| Formula | Space group | Method | Result |
|---|---|---|---|
| Ac₂PoO₂ (102) surface | No. 139 | r2SCAN+rVV10 | surface energy γ 0.89 J/m2 |
| Tl₂MgF₄ | No. 139 | r2SCAN+rVV10 | E_form -2.76 eV atom⁻¹ |
| TaC/1.8 nm HfO₂/0.7 nm SiO₂ gate stack (cap plane: 1 Ti, O plane: 2 N) | - | PBEsol interface line-up with HSE06 oxide band edges | effective work function 4.54 eV |
| Na₄BaO₃ | No. 12 | DFT (r2SCAN) | signed distance to the hull of all other phases (positive above) 50 meV/atom |